Mn6Rh5Au (space group Immm) was studied in r2SCAN, where its nearest-neighbour bond length d(Mn–Rh) equals 2.62 angstrom and its nearest-neighbour bond length d(Mn–Au) equals 2.68 angstrom.

KBiHgS3 (space group P2_1/m) was studied in r2SCAN with spin–orbit coupling, where its band gap E_g including spin-orbit coupling (r2SCAN) equals 1.41 eV.

Within r2SCAN+U, CuGaF5 (space group Immm) is found to have a nearest-neighbour bond length d(Cu–F) of 1.84 angstrom and a nearest-neighbour bond length d(Ga–F) of 1.85 angstrom.

RaSrMnAmO6 (space group F-43m) was studied in r2SCAN+U, where its electric field gradient V_zz at Mn equals -2.14 ×10²¹ V/m², its η of the EFG at Mn equals 0.00, its modulus of the manganese nuclear quadrupole coupling e²Qq/h equals 17.1 MHz, its highest NQR transition frequency for Mn equals 5.13 MHz, its electric field gradient V_zz at O equals 7.44 ×10²¹ V/m² and its η of the EFG at O equals 0.32.

NbCo2B2 (space group I4/mmm) was studied in r2SCAN, where its calculated energy band gap equals 0.00 eV.

Within r2SCAN shifted to the HSE06 gap with spin–orbit coupling, BaAu2SiTe4 (space group I222) is found to have an index of refraction along a at a wavelength of 589 nm of 3.95, a RI at 589 nm (along b) of 3.54 and an index of refraction for c-polarized light (589 nm) of 3.34.

Rb3Ac2ScS6 (space group C2/m) was studied in r2SCAN+rVV10, where its electric field gradient V_zz at Sc equals 0.19 ×10²¹ V/m², its η of the EFG at Sc equals 0.03, its modulus of the scandium nuclear quadrupole coupling e²Qq/h equals 1.01 MHz, its highest NQR transition frequency for Sc equals 0.217 MHz, its electric field gradient V_zz at Ac equals 19.2 ×10²¹ V/m² and its η of the EFG at Ac equals 0.01.

Sc3HfNi4 (space group I4/mmm) was studied in r2SCAN, where its real relative permittivity (n² − k²) at 633 nm equals 1.1 and its absorptive part ε_2 of the complex permittivity for 633 nm light equals 7.6.

Within r2SCAN, BaPd6As4 (space group P-6m2) is found to have an interband contribution to ε_2 at 0.5 eV of 95, an interband contribution to ε_2 at 0.75 eV of 46, an interband contribution to ε_2 at 1 eV of 32, an interband contribution to ε_2 at 1.25 eV of 27, an interband contribution to ε_2 at 1.5 eV of 19 and an interband contribution to ε_2 at 2 eV of 11.

Rb3VO3S (space group P2_1/m) was studied in r2SCAN, where its modulus of rigidity (G) equals 14.4 GPa, its elastic modulus equals 36.3 GPa, its negative ratio of transverse to axial strain equals 0.26, its mass density equals 3.51 g/cm^3, its incompressibility K equals 23.5 GPa and its universal anisotropy factor A_U equals 0.44.

Ti2SiSb3 (space group P-4m2) was studied in r2SCAN, where its average QTAIM charge of Ti equals 1.27 e, its average QTAIM charge of Si equals -0.52 e and its average QTAIM charge of Sb equals -0.67 e.

Ni2Rh4Pt3 (space group C2/m) was studied in r2SCAN, where its nickel 3d occupation number per atom equals 8.7, its centre of gravity of the occupied Ni 3d states with respect to the Fermi energy equals -2.21 eV, its rhodium 4d occupation number per atom equals 8.2, its centre of gravity of the occupied Rh 4d states with respect to the Fermi energy equals -2.89 eV, its platinum 5d occupation number per atom equals 8.9 and its centre of gravity of the occupied Pt 5d states with respect to the Fermi energy equals -3.82 eV.